Within r²SCAN, Cu occupying a Ni site at the coincidence-site-lattice Σ7 (321)[-111] symmetric tilt boundary in CsCl-type NiAl (areal solute density 1/0.92 nm⁻²) (remark: not checked against measurements) is found to have a segregation energy from a substitutional site in bulk NiAl (negative if bound) (most stable site) of -0.29 eV.